DFT results

We ran MACE-MPA-0 (machine-learned potential) on W5Ag [Cmmm] (-1% biaxial strain in the (001) plane) (remark: without LO-TO splitting) and found that its highest zone-center phonon is 168 cm-1.
We ran DFT-PBEsol on Mg3ZrTi2Pd6 [Immm, #71] (remark: without LO-TO splitting) and found that its highest zone-center phonon is 299 cm-1.
We ran PET-OMat-S+D3(BJ) (machine-learned potential) on Al3PAs2 [I-4m2, #119] ((110) biaxial strain, ε∥ = +1.6%, ε⊥ = 0) (remark: without LO-TO splitting) and found that its highest zone-center phonon is 420 cm-1.
When TiGeSi2O8 [Immm] (+0.8% biaxial strain in the (001) plane) is calculated with DFT-PBEsol (remark: without LO-TO splitting), the highest zone-center phonon is 871 cm-1.
When RuCo3Ni2 [P3m1, #156] is calculated with DFT (r2SCAN) (remark: without LO-TO splitting), the highest zone-center phonon is 299 cm-1.
We ran hybrid DFT (HSE06) on NbRuIrCu [Pmmm] (remark: without LO-TO splitting) and found that its highest zone-center phonon is 231 cm-1.
When TaSi [Pnma, #62] is calculated with DFT (r2SCAN) (remark: without LO-TO splitting), the highest zone-center phonon is 449 cm-1.
We ran PET-OMat-S (machine-learned potential) on B5N2P2As [I-4m2, #119] (P = 5 GPa) (remark: without LO-TO splitting) and found that its highest zone-center phonon is 932 cm-1.